Q: What does HSE12s give for D03-ordered Fe3Al (remark: doubtful: the cells may be in different spin or electronic states, so their differences needn't come from the stated change)?
A: The lowest optical phonon at the zone centre (negative if imaginary) is -515.9 cm⁻¹.

Task: estimate the optB86b-vdW result for tetragonal TiPtHg (P4/nmm) (+1.2% shear strain between [100] and [001]).
Answer: density of states within about 0.2 eV of the Fermi level 0.916 states/eV per atom

Q: What does WC give for tetragonal Zr4CoPd (P4/mmm)?
A: The theoretical band gap is 0.00 eV.

Q: What does r2SCAN+D3(BJ) give for trigonal Nb4S3Se5 (P3m1) (-1.2% uniaxial strain along [1-100]) (remark: without LO-TO splitting)?
A: The highest zone-center phonon frequency is 373 cm⁻¹.

Task: estimate the DD-RSH-CAM result for tetragonal MgNaAgSnS4 (I-4) (+0.8% uniaxial strain along [001]).
Answer: theoretical smallest direct gap 3.340 eV

Q: What does DFT (LDA) give for trigonal HfNbPtS6 (P3m1)?
A: The volume is 18.8 Å³ per atom.

Task: estimate the DFT-HSE06 result for RbScS2 (P63/mmc) (on the lattice of CsScS2).
Answer: theoretical smallest direct gap 3.315 eV

Q: What does GFN1-xTB (tight binding) give for trigonal Zr3S2Se4 (P-3m1) (-1% biaxial strain in the (0001) plane) (remark: doubtful: it relaxed to a cell whose proportions differ from the given one's by over 8%)?
A: The volume is 23.2 Å³ per atom.